Within r2SCAN ΔSCF, an In atom (with a share of the trapped electrons; neighbours O at 2.13, 2.18, 2.19, 2.28 and 2.36 Å; nearest metal In at 2.92 Å; 2.16 Å from the defect) at an O vacancy (charge 0; the missing O was bonded to 4 In; nearest metals In at 1.9 Å, In at 2.2 Å, In at 2.3 Å, In at 2.7 Å and In at 3.9 Å) in amorphous In-Ga-Zn oxide (In:Ga:Zn = 4:1:1) (remark: not checked against measurements; a learned potential made the glass) is found to have a XPS chemical shift ΔE_b of the In 3d level relative to its mean in the defect-free film of -0.25 eV.
Within RPBE-D3(0) on r2SCAN+rVV10 geometries, one Cl atom on free-standing pristine graphene (remark: r2SCAN+rVV10 missed the one such barrier measured; bonds of the sheet break open; partly strain, at r2SCAN+rVV10's lattice constant) is found to have an E_TS for permeation (relative to the free atom) of 11.86 eV and an energy at the through-sheet transition state with respect to half a Cl2 molecule of 13.15 eV.
Within LDA on r2SCAN+rVV10 geometries, a shorted capacitor of polar (Pca21) Hf0.5Zr0.5O2 (001) between RuAl(110) electrodes (8 cation planes thick, ordered alloy, CsCl-type RuAl strained to fit the film, abrupt single-domain model, polarization counted from cubic fluorite, with 1/2 O added and 1/2 H added for each outermost cation at its top interface, at the bottom electrode) (remark: the same calculation in r2SCAN+rVV10 missed its lab check; includes any change in the interface's bonding) is found to have a ferroelectric modulation of the electron barrier height (polarisation away from minus towards the electrode) of -0.09 eV.
one Co adatom on the Al(111) surface biaxially compressed by 3% was studied in r2SCAN+rVV10 (remark: this method missed its lab check on metal adatoms; the adatom is metastable, as it's lower once it enters or rearranges the surface; functionals disagree on its spin), where its E_ads (vs. isolated atom, negative = bound) equals -3.001 eV.
Within hybrid DFT (HSE06), Ni at the La position in hexagonal lanthanum oxide (spin magnetic moments of 3 and 2 μB in charge states 0 and -1, respectively) is found to have a (0/−1) CTL above the VBM of 1.66 eV and a (0/−1) CTL below the CBM of 3.58 eV.
Within LAK on r2SCAN geometries, an O atom (of a hydroxyl; neighbours Ga at 1.89 Å (which has 4 O), Zn at 2.07 Å (4 O); H at 0.968 Å; 0.97 Å from the defect) at interstitial H (charge -1; as a hydroxyl; nearest metals Ga at 2.4 Å, Zn at 2.6 Å, Zn at 2.7 Å, Zn at 3.1 Å and Ga at 3.2 Å) in amorphous oxide of Ga and Zn in the atomic ratio 2:1 (remark: such values missed their lab check; a learned potential made the glass; metals trap two of the electrons) is found to have a ¹⁷O quadrupole coupling constant (C_Q) of -7.10 MHz and an asymmetry parameter of the nuclear quadrupole interaction of 0.67.
Within r2SCAN ΔSCF, an O atom (neighbours Zn at 1.93 Å (which has 4 O), In at 2.13 Å (6 O), In at 2.20 Å (5 O); 2.59 Å from the defect) at interstitial H (charge -1; as H on metal; nearest metals In at 1.9 Å, In at 2.1 Å, Zn at 2.7 Å, Zn at 2.9 Å and In at 3.1 Å) in amorphous In-Ga-Zn oxide (In:Ga:Zn = 5:1:6) (remark: not checked against measurements; a learned potential made the glass; usually not the lowest form at this charge; without the cell's charged background, about 0.2 eV higher per unit of positive charge) is found to have a XPS chemical shift ΔE_b of the O 1s level relative to its mean in the defect-free film of -0.91 eV.
the reactant complex of the gas-phase oxidative addition Mo(C6H6)(CO)2 + CH3OH → MoH(C6H6)(CH3O)(CO)2 (singlet) was studied in PBE0-D3(BJ)//ωB97X-D3(BJ) (remark: not checked against measurements), where its ΔH_298 with respect to the isolated reactants equals -85.1 kJ/mol.
Zn at the Ge position in rutile germanium dioxide (charge +1, spin 3/2, about C2h symmetry, nucleus: Zn with 6 O at 1.95 to 2.06 Å, part of the defect, 2.06 Å from the atom with the most spin) was studied in PBEsol on HSE06 geometries (remark: another electronic state than HSE06's; not a gapped ground state in this method; the isotropic part lacks core polarization), where its isotropic hyperfine coupling constant of ⁶⁷Zn equals -14.3 MHz and its b(⁶⁷Zn) (hyperfine convention A∥ = a + 2b) equals 0.53 MHz.
Within r2SCAN ΔSCF on HSE06 geometries, an added Al atom (bonded to 5 O at 1.77 to 2.06 Å; 2.1 Å into the amorphous HfO2 from the interface) at an O vacancy with 2 Al in place of 2 Hf beside it (charge 0; 1.1 Å into the amorphous HfO2 from the interface) in a stack of amorphous HfO2 film on amorphous In3GaZn2O8 (remark: atoms' shifts narrowly missed their lab check; one small model of the interface; includes a wider rearrangement of the stack; atoms move off their sites) is found to have a core-level Al 2p binding energy (on a scale that puts the mean O 1s line of the amorphous HfO2 at 531 eV, calibrated to one measured line of each element) of 74.47 eV.
Within harmonic transition-state theory on r2SCAN+rVV10//rev-vdW-DF2, the surface reaction AlCl3(a) → AlCl2(a) + Cl(a) on the Al termination of θ-CuAl2(001) in the presence of preadsorbed I (6.8 atoms per nm²) (supercell area of 1.46 nm²) (remark: the same calculation in rev-vdW-DF2 missed its lab check on clean surfaces' barriers; the saddle has no imaginary mode on a rigid slab; the surface itself rearranges; the layer rearranges into a higher form than its reference, and a lower one may exist; any barrier to entering the layer is left out; may be too fast, as any rise to the separated fragments isn't counted) is found to have a decadic logarithm of the reactive sticking coefficient at 300 °C in the absence of blocking by the layer of -8.1.
The H interstitial in ordered AlSb0.75As0.25 [P-43m, No. 215] (chemically ordered alloy) was studied in r2SCAN+rVV10 with HSE06 band edges (remark: a lower state may be missing; unreliable, as a larger cell changes the relaxation energy greatly), where its lattice relaxation energy for hole capture by the 0 charge state equals 0.27 eV and its ⟨ħω⟩ (h⁺ capture, initial q = 0) equals 140 meV.
Within G0W0 from r2SCAN + r2SCAN relaxation energies, Re at the Zn position in ordered ZnSe0.25S0.75 [P-43m, No. 215] (chemically ordered alloy) (remark: spin-orbit coupling matters here, and is left out; less sure for a partly filled d or f shell; the host's gap may be too narrow; not converged with the cell's size; not checked against measurements) is found to have a (+2/+1) CTL above the VBM of 1.05 eV.
Within rev-vdW-DF2, the reaction Ti(CH3NCH2)(N(CH3)2)3* → Ti(N(CH3)2)3* + CH3NCH2* on Si/Ti-terminated Ti5Si3(0001) (remark: this method puts whole depositions too far uphill; the program warned about an electronic state) is found to have a reaction energy for separately adsorbed reactants and products of -1.45 eV.
Bi at the Al position in zinc-blende aluminum phosphide [F-43m, No. 216] (chemical potentials referenced to the elemental phases) was studied in rev-vdW-DF2 with HSE06 band edges (remark: not checked against measurements), where its formation energy for E_F in the middle of the band gap equals 3.03 eV and its favored charge state for the Fermi level at the gap center equals 1 e.
An O atom (bonded to 2 In and 2 Zn; 3.03 Å from the defect) at an O vacancy (charge 0; the missing O was bonded to 2 In and 2 Zn; nearest metals Zn at 1.6 Å, In at 1.9 Å, In at 2.4 Å, Zn at 2.6 Å and Ga at 3.3 Å) in amorphous In-Ga-Zn-O (In:Ga:Zn = 1:1:2) was studied in DFT (r2SCAN) (remark: such values missed their lab check; a learned potential made the glass), where its ¹⁷O quadrupole coupling constant (C_Q) equals 2.82 MHz and its asymmetry parameter of the nuclear quadrupole interaction equals 0.59.
RuSi(110) (CsCl type) with mixed Ru/Si termination and subsurface interstitial O (least strongly bound atom of the O adlayer (9.6 nm⁻², 7 per cell), lowest-energy site at a depth of 2.15 to 4.3 Å, other adatoms remaining on the surface) was studied in rev-vdW-DF2 (remark: the layer reconstructs the surface, and other reconstructions may be lower; a whole plane shifted sideways, so it may depend on the slab's size), where its O height above the topmost atoms of the clean surface equals -2.97 angstrom, its shortest O–Si distance equals 1.77 angstrom, its shortest O–Ru distance equals 2.07 angstrom, its d(O–O) to the nearest other atom of the adlayer equals 4.57 angstrom and its Bader charge of the oxygen atom equals -1.50 e.
Li on Al's site next to interstitial H in wurtzite AlN [P63mc] (charge 0, spin 1/2, about Cs symmetry, nucleus: N with 3 Al at 1.89 to 1.93 Å and 1 Li at 2.10 Å, with the most spin) was studied in hybrid DFT (HSE06), where its local p-channel spin population (PAW-sphere projection) equals 0.495 electrons.
Within r2SCAN+rVV10, the reaction Si-O + H2S → Si-SH + H-O of one molecule with one Si-O bond in BPSG with an atomic ratio B:P:Si = 3:2:14 (modeled as Si28B6P4O75) (transition state for one 1.62 Å Si–O bond chosen for a low TS energy, attacked Si bonded to 4 O, leaving O bonded to 2 Si with a bond angle of 144°) (remark: the glass is a bond-switching model) is found to have a magnitude of the imaginary frequency with all other glass atoms fixed of 793 1/cm, an interatomic distance from the attacked Si center to the leaving-group O of 1.86 angstrom, a d(Si–S) between the attacked atom and the S from the molecule of 2.33 angstrom, a S(molecule)–H(transferred) distance of 1.55 angstrom and a distance of the transferred hydrogen atom from the leaving oxygen atom of 1.28 angstrom.
Cu at the Ti position in anatase titanium dioxide [I41/amd, No. 141] (spin magnetic moments of 4 and 3 μB in charge states +1 and 0, respectively) was studied in DFT (r2SCAN) (remark: the same atoms are lower as another defect; such energies were too low in their lab check), where its vertical optical emission energy, conduction band to defect, charge +1 before capture equals 1.54 eV.
BP (F-43m) with Cd on 1.56% of the B sites (6.7×10²⁰ cm⁻³) (periodic array of neutral dopants, at the undoped r2SCAN lattice, no spin-orbit coupling) was studied in HSE06 on r2SCAN geometries (remark: not checked against measurements; its carriers are neither clearly free nor bound; the valence band edge is ill-defined), where its theoretical ⟨E⟩ − E_v of the impurity band in the bandgap equals 0.28 eV, its theoretical energy of the in-gap impurity band bottom with respect to the valence band edge equals 0.05 eV, its theoretical upper limit of the impurity-induced band of gap states above the valence band maximum (VBM) equals 0.47 eV, its electron occupancy of the impurity band in the bandgap equals 81 %, its Cd-projected weight of the in-gap impurity band equals 13 % and its contribution of the atoms neighboring Cd to the in-gap impurity band equals 29 %.
Within ωB97M-V/C-PCM//B3LYP-D4, the aqueous cleavage of the Si-O bond of SiF3-OSn(OH)3 (a cluster model of a silicate of Sn) by OH⁻ (3 further explicit waters, etchant at 1 mol/L, an alternative to the lowest path found, associative path) (remark: this method missed its lab check; the metal has fewer neighbors than in many solids, so may react far more easily than its film; the metal may hold too few waters; forms with a further bridge, which can be much lower, were left out) is found to have an activation free energy at 25 °C (largest rise from the reactants or any earlier minimum) of 40.0 kJ/mol.
A Zn atom (bonded to 5 O; 3.96 Å from the defect) at an O vacancy holding one H (charge -1; as H on metal; the missing O was bonded to 1 Ga and 3 Zn; nearest metals Zn at 1.7 Å, Ga at 1.7 Å, Zn at 1.8 Å, Zn at 2.1 Å and Zn at 3.7 Å) in amorphous oxide of Ga and Zn in the atomic ratio 1:1 was studied in LAK on r2SCAN geometries (remark: such values missed their lab check; a learned potential made the glass; it may ionize in a larger cell; metals trap two of the electrons), where its ⁶⁷Zn NQCC (C_Q) equals -22.2 MHz.
Within HSE06 (partly with r2SCAN force constants) + T-matrix and Boltzmann transport, Ga at the Sn position in rutile tin dioxide [P42/mnm, No. 136] (direction-averaged, q = +1, n_def = 1e20 cm⁻³, carrier-phonon scattering not included) (remark: the same calculation in r2SCAN missed its lab check on dopants that give free carriers; the defect's scattering is probably a little low) is found to have a lattice thermal conductivity κ_L at 300 K including only the force-constant perturbation of the defect of 30.6 W m-1 K-1.
CH3CHCHC* dissociation to CH2CHCHC* and H* on Mo/Si-terminated t-MoSi2(110) was studied in r2SCAN+rVV10//rev-vdW-DF2 (remark: not checked against measurements), where its reaction energy for separately adsorbed reactants and products equals 0.41 eV.
Si on O's site in bixbyite In2O3 [Ia-3] (charge +4, Si relaxed off the site, like an interstitial beside a vacancy) was studied in PBEsol (partly with r2SCAN force constants) + T-matrix (remark: not checked against measurements; the defect's scattering is probably a little low; a charged defect's resonance can depend on the cell's size), where its lowest phonon resonance frequency (sharp or broad resonance) in the scattering phase shifts equals 1.5 THz.
Within hybrid DFT (HSE06), a defect pair of As at the Si position and Mg at the Si position in 4H-silicon carbide [P63mc, No. 186] (lowest-energy configuration for each charge state) (remark: not checked against measurements) is found to have a (0/−1) CTL above the VBM of 0.86 eV, a d(E_T − E_V)/dp, 0/-1 level of 1 meV/GPa and a shift per unit pressure of the (0/-1) trap depth measured from the conduction band edge, E_C − E_T of 1 meV/GPa.
the reaction Ru(acac)2(CO)2* → Ru(CH3C(O)CHC(CH2)O)(acac)(CO)2* + H* on Ru(10-15) precovered with 8.9 H per nm² (1.69 nm² cell, acac: acetylacetonate) was studied in rev-vdW-DF2 (remark: this method missed its lab check on clean surfaces' barriers; any barrier to entering the layer is left out), where its transition-state energy relative to the gas-phase reactant equals -1.95 eV.
N2O(ads) → NO(ads) + N(ads) on Ir(111) with 1.9 nm⁻² of preadsorbed hexafluoroacetylacetonate (1.61 nm² cell, hfac: hexafluoroacetylacetonate) was studied in harmonic transition-state theory on optB88-vdW//rev-vdW-DF2 (remark: the same calculation in rev-vdW-DF2 missed its lab check on clean surfaces' barriers; the barrier may be far too high, as the top wasn't joined to the reactant; no saddle, as the path falls straight to the products), where its log10(k_f/s⁻¹) at 200 °C equals 10.4, its log10(k_f/s⁻¹) at 300 °C equals 11.0, its log10(k_f/s⁻¹) at 400 °C equals 11.4, its log10(k_rev/s⁻¹) at 300 °C, per site at unit coverages equals 0.9 and its decadic logarithm of the reactive sticking coefficient at 300 °C in the absence of blocking by the layer equals -1.6.
A surface O atom (bonded to 3 Hf, and to Zr of the adsorbate; 0.6 Å below the adsorbate-free surface's top heavy atom) beside the adsorbed product of the step ZrCp(NMe2)3 → Zr(C5H5)(NMe2)2* + NMe2* on bare m-HfO2(-111) surface (adsorbed at an areal density of 0.76/nm²) was studied in PBEsol ΔSCF on r2SCAN+rVV10 geometries (remark: its lab check passed, but had no case like this; the product may have lower forms), where its O 1s BE (vs. E_vac of the adsorbate-free surface, one-point calibration to experiment) equals 535.58 eV and its binding energy offset of the oxygen 1s photoemission peak from the substrate's own peak equals -0.08 eV.
A defect pair of N at the O position and N at the O position in m-zirconia (lowest-energy configuration for each charge state) was studied in hybrid DFT (HSE06) (remark: the spin is unsure; the supercell may bias an open shell's anisotropy; not checked against measurements), where its slope of defect formation energy vs. (001) biaxial tensile strain, charge state +2, Fermi level at VBM equals -23 meV/% and its linear coefficient of E_f(ε) for uniaxial stress in the [100] direction, ε > 0 in tension, charge state +2, ε_F at the VBM equals 12 meV/%.
Mn on Mg's site in MgO [Fm-3m] (charge +1, spin 2, about D4h symmetry, nucleus: Mg with 6 O at 2.07 to 2.11 Å, 4.24 Å from the atom with the most spin, mean of 2 alike) was studied in r2SCAN on HSE06 geometries, where its ²⁵Mg NQCC equals -1.94 MHz and its site spin magnetisation (Voronoi-cell integration) equals 0.006 electrons.